Q: What does PBEsol give for rhombohedral BiCa₂NbO₆ [R-3]?
A: The bulk elastic modulus is 131 GPa.

Task: estimate the PBEsol result for trigonal In₂PdY₃ [P-3m1].
Answer: bulk elastic modulus 74 GPa

Task: estimate the PBEsol result for monoclinic As₂Be₂GeP₂Sn [C2].
Answer: bulk elastic modulus 77 GPa

Task: estimate the PBEsol result for hexagonal AlNiP [P-6m2].
Answer: bulk elastic modulus 133 GPa